DFT results

We ran r2SCAN+rVV10 on Li2MgAs2 in P63mc and found that its first-step O2 uptake by mass is 8.5 %.
We ran r2SCAN+rVV10 on trigonal Cu3 Nb1 Te4 in No. 156 and found that its first-step O2 uptake by mass is 5.0 %.
We ran r2SCAN meta-GGA on cubic barium bismuthate (BaBiO3) in No. 221 and found that its first-step O2 uptake by mass is 2.0 %.
When monoclinic thallium gallium diselenide (TlGaSe2) in No. 15 is calculated with r2SCAN+rVV10, the first-step O2 uptake by mass is 5.6 %.